First-principles data

Formula; Case; Method; Remark; ns(defect) − ns(no defect) within the same atom's sphere
melt-quenched amorphous InGaZnO₄ (quench rate 3 K/ps); "Ga atom (with a share of the trapped electrons; neighbours O at 1.87, 1.93 and 1.98 Å; nearest metal Zn at 2.39 Å; 4.47 Å from the defect) at interstitial H (charge -1; as a hydroxyl; nearest metals Ga at 2.4 Å, Zn at 2.5 Å, Zn at 2.6 Å, In at 2.7 Å and In at 2.8 Å)"; r2SCAN; "a learned potential made the glass; metals trap two of the electrons, and in HSE06 such forms are almost never as stable as charge +1; includes a lasting rearrangement of the glass"; 0.15